Relaxed structures from a DFT study of C on O's site next to Ga on Zr's site in ZrO2 (P21/c); at a 3-fold site of O

They can include metastable forms, forms that only their symmetry keeps from distorting, and reference structures, such as a clean host or a free molecule. Many lattices were held, and may come from another functional. Learned potentials proposed many of the starting structures, and made any amorphous part.

A supercell with the defect (1 C, 1 Ga, 47 O and 23 Zr atoms, charge +2, net moment 1 μB), relaxed in r2SCAN:
72
Lattice="-6.0151 5.2249 5.2704 -6.0151 -5.2249 5.2704 3.43 0 10.5114" pbc="T T T"
O -3.484 0.934 3.496
Zr -1.812 -0.25 3.748
Zr -4.696 -2.826 4.174
Zr -4.678 2.435 4.208
O -2.985 -1.757 4.502
O -1.147 1.288 5.172
O -5.781 -1.266 5.393
O -0.669 -1.285 5.375
O -5.778 3.99 5.398
O -3.921 -3.606 6.212
O -3.943 1.861 6.217
Zr -2.088 2.711 6.34
Zr -2.211 -2.4 6.412
Zr -5.28 -4.982 6.777
Zr -5.109 0.217 6.809
Zr 0.074 0.178 6.776
O -3.374 -0.847 7.066
O -6.716 -3.857 7.781
O -6.724 1.304 7.785
O -1.52 1.306 7.796
O -6.214 -1.34 8.002
O -1.045 -1.335 8.003
O -6.281 3.825 7.985
O -9.509 0.909 8.724
O 0.814 0.87 8.674
O -4.401 0.832 8.76
O -4.726 -4.747 8.902
Zr -7.803 -0.23 9.013
Zr -2.632 -0.212 8.998
Zr 2.538 -0.203 8.963
Zr -5.551 -2.781 9.442
Zr -5.676 2.327 9.401
O -3.747 -1.887 9.598
O -4.037 3.625 9.588
O -9.041 -1.579 9.959
O -7.147 1.235 10.44
O -1.992 1.308 10.386
O -6.574 -1.301 10.59
O -1.49 -1.233 10.628
O -4.81 -3.458 11.341
O 0.362 1.716 11.293
O -4.761 1.791 11.279
Zr -3.037 -2.426 11.601
Zr -3.008 2.838 11.617
Zr -5.884 0.236 12.009
Zr -0.832 0.232 12.05
O -4.175 -0.846 12.274
O -4.217 4.346 12.311
O 0.872 -0.879 12.364
O -2.394 -3.881 13.028
O -2.39 1.374 13.028
O -7.46 1.357 13.051
O -7.074 -1.345 13.165
O -1.899 -1.353 13.278
O -1.902 3.884 13.27
O -5.199 0.865 13.947
C -9.818 -0.488 14.15
Zr -3.463 -0.21 14.247
Ga -7.971 -0.05 14.307
Zr -6.392 -2.853 14.671
Zr -6.348 2.448 14.686
O -4.69 -1.705 14.962
O -4.643 3.506 14.977
O -2.848 -3.938 15.665
O -7.865 1.301 15.692
O -2.778 1.284 15.668
O -7.48 -1.263 15.867
O -5.596 1.711 16.596
Zr -3.948 -2.364 16.87
Zr -3.933 2.821 16.89
Zr -6.824 0.235 17.336
O -5.166 -0.948 17.685

A supercell with the defect (1 C, 1 Ga, 47 O and 23 Zr atoms, charge +2, net moment 1 μB), relaxed in HSE06:
72
Lattice="-6.0151 5.2249 5.2704 -6.0151 -5.2249 5.2704 3.43 0 10.5114" pbc="T T T"
O -3.475 0.946 3.474
Zr -1.818 -0.255 3.744
Zr -4.696 -2.825 4.175
Zr -4.672 2.431 4.212
O -2.998 -1.742 4.517
O -1.134 1.288 5.164
O -5.796 -1.267 5.399
O -0.685 -1.285 5.382
O -5.785 3.986 5.406
O -3.917 -3.615 6.189
O -3.919 1.829 6.183
Zr -2.078 2.699 6.329
Zr -2.216 -2.397 6.408
Zr -5.284 -4.972 6.768
Zr -5.107 0.219 6.814
Zr 0.082 0.174 6.78
O -3.388 -0.871 7.091
O -6.71 -3.851 7.769
O -6.711 1.307 7.784
O -1.504 1.303 7.788
O -6.228 -1.334 8.01
O -1.056 -1.335 8.011
O -6.293 3.83 7.991
O -9.502 0.924 8.708
O -4.383 0.861 8.732
O 0.828 0.888 8.655
O -4.72 -4.727 8.867
Zr -7.811 -0.23 9.013
Zr -2.632 -0.214 8.995
Zr 2.535 -0.208 8.96
Zr -5.555 -2.777 9.447
Zr -5.669 2.327 9.402
O -3.769 -1.855 9.629
O -4.068 3.661 9.607
O -9.042 -1.574 9.969
O -7.133 1.234 10.433
O -1.98 1.309 10.381
O -6.582 -1.308 10.595
O -1.503 -1.234 10.636
O -4.798 -3.483 11.317
O 0.372 1.7 11.277
O -4.747 1.773 11.258
Zr -3.043 -2.422 11.599
Zr -3.006 2.834 11.62
Zr -5.881 0.239 12.012
Zr -0.828 0.232 12.055
O -4.193 -0.868 12.3
O -4.229 4.318 12.336
O 0.86 -0.896 12.383
O -2.384 -3.883 13.02
O -7.451 1.358 13.043
O -2.379 1.371 13.021
O -7.081 -1.346 13.167
O -1.914 -1.351 13.287
O -1.912 3.883 13.277
O -5.186 0.887 13.927
C -9.825 -0.474 14.158
Zr -3.47 -0.212 14.248
Ga -7.976 -0.051 14.301
Zr -6.387 -2.855 14.676
Zr -6.341 2.447 14.689
O -4.705 -1.685 14.984
O -4.656 3.527 15.002
O -2.839 -3.937 15.656
O -7.847 1.304 15.685
O -2.767 1.285 15.664
O -7.493 -1.268 15.876
O -5.579 1.692 16.579
Zr -3.955 -2.36 16.871
Zr -3.935 2.822 16.892
Zr -6.82 0.238 17.338
O -5.177 -0.96 17.703

A supercell with the defect (1 C, 1 Ga, 47 O and 23 Zr atoms, charge +2, net moment 1 μB), relaxed in PBEsol:
72
Lattice="-6.0151 5.2249 5.2704 -6.0151 -5.2249 5.2704 3.43 0 10.5114" pbc="T T T"
O -3.482 0.93 3.485
Zr -1.815 -0.258 3.746
Zr -4.7 -2.835 4.175
Zr -4.677 2.423 4.206
O -2.992 -1.754 4.505
O -1.141 1.285 5.172
O -5.784 -1.265 5.392
O -0.677 -1.285 5.377
O -5.778 3.989 5.395
O -3.923 -3.607 6.197
O -3.931 1.844 6.196
Zr -2.082 2.711 6.332
Zr -2.211 -2.394 6.409
Zr -5.293 -4.97 6.768
Zr -5.11 0.225 6.809
Zr 0.072 0.183 6.781
O -3.384 -0.859 7.077
O -6.719 -3.849 7.781
O -6.722 1.307 7.783
O -1.518 1.304 7.794
O -6.216 -1.335 8.003
O -1.051 -1.335 8.006
O -6.28 3.83 7.985
O -9.504 0.911 8.721
O -4.39 0.852 8.744
O 0.82 0.876 8.668
O -4.724 -4.732 8.886
Zr -7.8 -0.235 9.011
Zr -2.631 -0.217 8.996
Zr 2.54 -0.212 8.961
Zr -5.558 -2.781 9.446
Zr -5.68 2.323 9.399
O -3.761 -1.868 9.616
O -4.059 3.646 9.613
O -9.034 -1.595 9.943
O -7.144 1.234 10.438
O -1.989 1.307 10.387
O -6.576 -1.301 10.593
O -1.493 -1.232 10.629
O -4.802 -3.469 11.331
O 0.367 1.713 11.29
O -4.751 1.782 11.267
Zr -3.035 -2.417 11.603
Zr -3.001 2.842 11.622
Zr -5.881 0.245 12.011
Zr -0.835 0.238 12.048
O -4.183 -0.855 12.289
O -4.226 4.333 12.324
O 0.869 -0.883 12.368
O -2.392 -3.881 13.029
O -7.454 1.361 13.046
O -2.386 1.373 13.028
O -7.069 -1.351 13.164
O -1.902 -1.355 13.278
O -1.904 3.881 13.271
O -5.191 0.873 13.941
C -9.825 -0.479 14.169
Zr -3.46 -0.219 14.25
Ga -7.974 -0.054 14.3
Zr -6.393 -2.859 14.673
Zr -6.348 2.441 14.688
O -4.697 -1.699 14.97
O -4.65 3.513 14.986
O -2.855 -3.937 15.66
O -7.86 1.305 15.696
O -2.776 1.282 15.668
O -7.483 -1.267 15.877
O -5.589 1.708 16.592
Zr -3.948 -2.353 16.87
Zr -3.931 2.828 16.887
Zr -6.824 0.242 17.337
O -5.168 -0.944 17.685

A supercell with the defect (1 C, 1 Ga, 47 O and 23 Zr atoms, charge +2, net moment 1 μB), relaxed in RPBE:
72
Lattice="-6.0151 5.2249 5.2704 -6.0151 -5.2249 5.2704 3.43 0 10.5114" pbc="T T T"
O -3.492 0.925 3.52
Zr -1.809 -0.249 3.749
Zr -4.699 -2.83 4.175
Zr -4.684 2.434 4.215
O -2.975 -1.77 4.483
O -1.162 1.288 5.18
O -5.767 -1.263 5.391
O -0.656 -1.283 5.37
O -5.77 3.995 5.398
O -3.917 -3.603 6.234
O -3.966 1.894 6.259
Zr -2.209 -2.392 6.411
Zr -2.098 2.72 6.35
Zr -5.27 -4.985 6.786
Zr -5.111 0.222 6.813
Zr 0.071 0.183 6.776
O -3.363 -0.824 7.044
O -6.718 -3.858 7.789
O -6.74 1.305 7.787
O -1.536 1.308 7.807
O -6.204 -1.345 7.997
O -1.034 -1.333 7.999
O -6.274 3.821 7.983
O 0.799 0.845 8.699
O -9.518 0.895 8.741
O -4.422 0.8 8.794
O -4.726 -4.762 8.935
Zr -7.801 -0.236 9.013
Zr -2.632 -0.215 9.001
Zr 2.542 -0.204 8.964
Zr -5.551 -2.78 9.445
Zr -5.685 2.323 9.401
O -4.002 3.579 9.537
O -3.729 -1.918 9.57
O -9.045 -1.58 9.96
O -7.161 1.232 10.442
O -2.004 1.304 10.395
O -6.568 -1.295 10.585
O -1.477 -1.23 10.623
O 0.355 1.73 11.313
O -4.775 1.817 11.303
O -4.828 -3.426 11.37
Zr -3.033 -2.424 11.601
Zr -3.002 2.841 11.62
Zr -5.879 0.24 12.003
Zr -0.837 0.236 12.052
O -4.153 -0.818 12.245
O 0.883 -0.859 12.344
O -4.197 4.377 12.278
O -2.405 -3.877 13.035
O -7.462 1.369 13.044
O -2.4 1.378 13.037
O -7.059 -1.353 13.154
O -1.886 -1.356 13.274
O -1.891 3.88 13.271
O -5.217 0.836 13.971
C -9.817 -0.508 14.12
Zr -3.46 -0.212 14.248
Ga -7.974 -0.05 14.295
Zr -6.394 -2.856 14.672
Zr -6.35 2.446 14.684
O -4.672 -1.731 14.938
O -4.623 3.477 14.946
O -2.854 -3.94 15.669
O -7.881 1.301 15.701
O -2.787 1.279 15.674
O -7.464 -1.268 15.872
O -5.61 1.731 16.616
Zr -3.94 -2.366 16.869
Zr -3.932 2.825 16.889
Zr -6.826 0.237 17.337
O -5.158 -0.938 17.669
